{"compound": "Zr3Y4O12", "space_group": "P1", "system": "at T = 600 K", "method": "r²SCAN", "κ_lat [W/m-K]": 2.0, "lattice thermal conductivity without isotope scattering [W/m-K]": 2.0, "lattice thermal conductivity of a polycrystal with 100 nm grains [W/m-K]": 1.8, "lattice thermal diffusivity [mm²/s]": 0.67, "ρc_v [MJ/(m³ K)]": 2.96, "heat-capacity-weighted anharmonic linewidth-to-frequency ratio in percent": 7.0}